Computed values

Task: estimate the ωB97X-D3(BJ) result for the reactant complex of the gas-phase abstraction Co(acac)2 + H → Co(CH3C(O)CHC(CH2)O)(acac) + H2 (quintet; acac: acetylacetonate).
Answer: r_C–H (bond cleaved in the reaction) 1.10 Å, Mayer bond order for the carbon–hydrogen bond that undergoes cleavage in the reaction 0.96, interatomic distance for the H-H bond made in the reaction 3.69 Å and Mayer bond index for the H-H bond formed by the reaction 0.00

Task: estimate the rev-vdW-DF2 result for Ti in place of one Ta atom 4.6 Å below the Ta(110) surface (remark: this method missed its lab check on pure metals).
Answer: formation energy of substitutional Ti on the Ta site (referenced to the elemental solids) 0.15 eV

Q: What does r²SCAN+rVV10 give for the reaction hexyne → C6H10* (in which its C bonds to the surface's N; hexyne = 3-hexyne) on bare TiN(100) surface (in-plane cell area 1.16 nm²)?
A: The d_TS(C–N) of the bond formed in the reaction is 1.97 Å and the lower bound on the saddle-point imaginary frequency is 357 cm⁻¹.

Q: What does PBE0-D3(BJ)/SMD//B3LYP-D4 with 12 explicit outer waters give for the complexation of aqueous [MoO2(O2)(H2O)2] by H2O2 to form [MoO(O2)2(H2O)2] with loss of H2O (ligand, in any protonation state: peroxide) (remark: not checked against measurements, and ωB97M-V/SMD's mean absolute error on binding constants is 1.8 log units)?
A: The logarithmic equilibrium constant log K at 25 °C is 4.3.

Q: What does LAK on r²SCAN geometries give for an O atom (bonded to 1 In, 1 Ga and 2 Zn; 3.18 Å from the defect) at an O vacancy holding one H (charge -1; as H on metal; the missing O was bonded to 1 In, 1 Ga and 2 Zn; nearest metals Zn at 1.7 Å, Ga at 2.0 Å, Zn at 2.3 Å, In at 2.5 Å and Zn at 3.2 Å) in low-density a-InGaZnO4 model with ρ = 4.75 g·cm⁻³ (remark: such values missed their lab check; a learned potential made the glass; it may ionize in a larger cell; metals trap two of the electrons, and in HSE06 such forms are almost never as stable as charge +1; the sign means little, as η is near 1)?
A: The C_Q (e²qQ/h) of ¹⁷O is 2.38 MHz.

Q: What does RPBE//rev-vdW-DF2 give for the Mo2N(001) slab (β phase, Mo/N termination) with CH3 adsorbed (remark: the same calculation in rev-vdW-DF2 missed its lab check)?
A: The adsorbate binding energy (negative = attractive) is -1.65 eV and the formation energy ΔE_f with respect to gaseous CH4 and H2 is 0.73 eV.

Task: estimate the PBE0-D3(BJ) on r²SCAN+rVV10 geometries result for the reaction Si-O + H2O → Si-OH + H-O of one molecule with one Si-O bond in amorphous Si4O5N2 (at one 1.67 Å bond picked for a low product, with the attacked Si bonded to 3 O and 1 N, and the leaving O to 2 Si at an angle of 91° to the bond) (remark: barely checked against measurements; a learned potential made the glass; probably about 0.2 eV too low, to judge by coupled cluster on molecules; the highest of 3 saddles).
Answer: transition-state energy relative to the gas-phase molecule and pristine glass 0.51 eV and energy barrier relative to the most stable pre-reaction complex at the bond 1.10 eV

Q: What does r2SCAN give for H at an interstitial site in rutile GeO2 (P42/mnm)?
A: The Q_Bader(H), q = +1 is 0.63 e.

Task: estimate the RPBE on rescaled rev-vdW-DF2 geometries result for interstitial C in the Rh(100) subsurface (most stable subsurface site within 2.15 Å of the surface, 1.7 C per nm²) (remark: the same calculation in rev-vdW-DF2 missed its lab check on pure metals).
Answer: E_abs (C reference: CH4(g) − 2 H2(g), exothermic if < 0) 2.23 eV and energy relative to the adsorbed state C* 1.29 eV

Task: estimate the r²SCAN+rVV10 result for tetragonal (P42/nmc) ZrO2 with Gd on 12.5% of the cation sites, Si on 6.25% of the cation sites and compensating vacancies on 3.12% of the O sites (stress-free, one quasi-random Zr26Gd4Si2O62 cell) (remark: not checked against measurements; the tetragonal cell is distorted, and is tetragonal only on average).
Answer: VRH bulk modulus 203 GPa and polycrystalline shear modulus in the Hill approximation 55 GPa

Task: estimate the LAK on r²SCAN geometries result for an O atom (bonded to 3 In; 2.78 Å from the defect) at an O vacancy holding two H (charge 0; as two H on metals; the missing O was bonded to 3 In; nearest metals In at 1.9 Å, In at 2.1 Å, In at 2.1 Å, In at 3.7 Å and In at 3.7 Å) in non-crystalline In-Ga oxide of metal composition In:Ga = 3:1 (remark: such values missed their lab check; a learned potential made the glass).
Answer: C_Q (e²qQ/h) of ¹⁷O 5.63 MHz

Q: What does r²SCAN+rVV10 give for the band of the O-H stretch of OH bonded to two Al (the highest in wavenumber of 3 such; one mode per cell) on a-Al2O3 surface at a coverage of 7.2 OH/nm² (1.1 nm² per periodic cell) (remark: not checked against measurements; one small patch, and a learned potential made the glass)?
A: The infrared intensity I_⊥ (per cell, field perpendicular to the surface plane) is 28 km/mol.

Q: What does HSE06 give for DB_Si (Ge2Si back-bond configuration) near the Si0.75Ge0.25(001)/SiO2/HfO2 interface (Si0.75Ge0.25 at the in-plane lattice constant of Si) (0.6 Å deep in Si0.75Ge0.25 from interface 4, the bottom (001) face of Si0.75Ge0.25 in contact with SiO2) (remark: one site in one model; this method failed its lab check on Si and SiC)?
A: The vertical charge transition level above the Si0.75Ge0.25 VBM (charge 0 → -1) is 0.86 eV, the reorganisation energy released in charge state -1 after vertical charge transition from 0 is 0.37 eV, the vertical charge transition level above the Si0.75Ge0.25 VBM (charge -1 → 0) is 0.03 eV, the reorganisation energy released in charge state 0 after vertical charge transition from -1 is 0.46 eV and the mass-weighted structural difference between the equilibrium geometries in charge states 0 and -1 is 3.3 amu^½ Å.

Task: estimate the PBEsol result for the Ru surface vacancy on CsCl-structured RuAl(211) with mixed Al–Ru termination (surface reconstruction not considered) (remark: the same calculation in r2SCAN missed its lab check on pure metals' adatoms; this ideal face wouldn't be stable in equilibrium; uses lower magnetic states in which it wasn't relaxed).
Answer: migration barrier along [01-1] 2.20 eV and migration barrier perpendicular to [01-1] 3.07 eV

Task: estimate the r²SCAN+rVV10//rev-vdW-DF2 result for O3 adsorbed on Ir(211) (remark: the same calculation in rev-vdW-DF2 missed its lab check; a stray imaginary mode, so a lower structure may lie near; some starts fell apart, so it may be short-lived).
Answer: adsorbate binding energy (negative = attractive) -3.92 eV and formation energy ΔE_f with respect to gaseous H2O and H2 5.34 eV

Task: estimate the r2SCAN result for the a-type threading dislocation in AlN (P63mc) (Burgers vector 1/3⟨11-20⟩, line along [0001], glide plane (1-100), core structure: open 10 ring, dipole array with cores 18 Å apart) (remark: not checked against measurements; microscopy shows another core structure).
Answer: most acute bond angle at the dislocation core 91 ° and max. bond angle in the core region 131 °